{"compound": "CaAu2Sn3", "space_group": "C2/m, monoclinic", "method": "r²SCAN", "unscreened Drude plasma frequency ħω_p [eV]": 4.46, "minimum unscreened plasma energy over polarizations [eV]": 3.67, "first (lowest) plasmon energy [eV]": 12.18, "plasmonic quality factor −ε1/ε2 at 633 nm": 0.24, "opaque-surface solar absorptance α_sol [%]": 34, "T_lum (film thickness 10 nm) [%]": 19}
{"compound": "Na3Nd2DyTe6", "space_group": "C2/m", "method": "r²SCAN+rVV10 shifted to the HSE06 gap", "remark": "4f levels left out", "calculated absorption onset relative to the band gap [eV]": 0.99, "direct optical absorption onset E_onset at 10 μm⁻¹ [eV]": 2.79, "α_dir(589 nm) [per μm]": 0.00, "ideal solar cell efficiency η (thickness L = 0.5 μm, direct absorption) [%]": 5.6}